When DyGePd2 [Pnma] is calculated with r2SCAN, the elastic stiffness constant C44 is 39.3 GPa, the elastic stiffness constant C55 is 54.8 GPa and the elastic stiffness constant C66 is 52.9 GPa.
We ran r2SCAN on AsDyPt [P63/mmc] and found that its elastic stiffness constant C11 is 235 GPa, its elastic stiffness constant C12 is 148 GPa, its elastic stiffness constant C13 is 68.2 GPa, its elastic stiffness constant C33 is 151 GPa and its elastic stiffness constant C44 is 50.0 GPa.